First-principles data

1. O3-NaCoO2 [R-3m], -3% uniaxial strain along [0001]: PBEsol average lateral strain 0.592 %
2. GaAlN2 [P3m1], P3m1 order with 25% unlike pairs: r2SCAN theoretical VBM–CBM gap 3.41 eV
3. AlGaIn2S6 [R3, rhombohedral]: MACE-MPA-0 (machine-learned potential) elastic stiffness constant C44 11.47 GPa, Poisson's ratio (Hill) 0.390, vL (polycrystal) 4.711 km/s, aggregate shear-wave velocity VS 1.999 km/s, elastic Debye temperature θD 246.5 K
4. NbTaN2 [C2, monoclinic], ε_biax = -0.5% in the (010) plane: PBE maximum first-shell bond length around tantalum 2.171 Å, out-of-plane strain normal to (010) 0.348 %
5. SnTaTiS6 [P3m1, trigonal], at 4 GPa: vdW-DF-C09 V/N 18.4 Å³ per atom
6. Mo2W2TaC5 [P3m1, trigonal], at 4.5 GPa: PBE D(E) averaged from about 0.2 eV below to about 0.2 eV above EF 0.282 states/eV per atom
7. Cu2Pt3Co3 [R3m, rhombohedral]: PBE D(E) averaged from about 0.2 eV below to about 0.2 eV above EF 0.768 states/eV per atom, spin polarisation near the Fermi level -49.65 %, maximum spin magnetic moment on a single atom 2.004 μB
8. SnHfSrBaO6 [F-43m, cubic]: PBEsol electron effective mass 0.35 m_0
9. Zn2SSe [P-4m2, tetragonal]: B3LYP theoretical smallest valence-to-conduction band gap at the same k-point 3.175 eV
10. CdHgSeTe [Pmm2]: Stillinger-Weber (force field) V/N 30.8 Å³ per atom
11. AlGaIn2Se6 [P-6m2, hexagonal]: PBEsol+D3(BJ)-ATM (remark: doubtful) elastic stiffness constant C44 31.13 GPa, Poisson's ratio (Hill) 0.374, vL (polycrystal) 4.128 km/s, aggregate shear-wave velocity VS 1.854 km/s, elastic Debye temperature θD 216.9 K
12. SnSi4C5 [R3m, rhombohedral], at 6 GPa: PET-MAD-S 1.6 (machine-learned potential) V/N 11.2 Å³ per atom